DFT results

compound & space group & theory & bulk modulus B$_{0}$ [GPa] \\
\hline
IrRhPd & #164 & PET-OMat-S (machine-learned potential) & 233 \\